Within r²SCAN, BaRu(BO3)2 in R-3c, #167 is found to have a me* (∥ ab) of 3.2 m₀.
glaserite-type K3LuV2O8 was studied in r²SCAN, where its me* (∥ ab) equals 1.5 m₀ and its electron effective mass along the c axis equals 3.6 m₀.
ilmenite cadmium metastannate was studied in r²SCAN, where its me* (∥ ab) equals 0.21 m₀ and its electron effective mass along the c axis equals 0.22 m₀.
Ra3Fe2O8 in R-3m, #166 was studied in r2SCAN+U, where its me* (∥ ab) equals 2.0 m₀ and its electron effective mass along the c axis equals 15 m₀.
BaSrBiNbO6 in P222, #16 was studied in r²SCAN, where its electron effective mass along the c axis equals 0.79 m₀, its electron effective mass along [010] equals 1.2 m₀ and its electron effective mass along [100] equals 1.7 m₀.
Within r²SCAN, Ba2CdWO6 in C2/m, #12 is found to have an electron effective mass along [010] of 1.9 m₀, an effective mass mn* for electrons 9° away from the c axis of 2.0 m₀ and a me* at 9° from the (100) plane normal of 2.2 m₀.
CsDySnI6 in P312, #149 was studied in r2SCAN+rVV10, where its me* (∥ ab) equals 1.6 m₀ and its electron effective mass along the c axis equals 7.7 m₀.
Within r2SCAN+rVV10, Cd4AsTe2I in I-42m, #121 is found to have a me* (∥ ab) of 0.10 m₀ and an electron effective mass along the c axis of 0.11 m₀.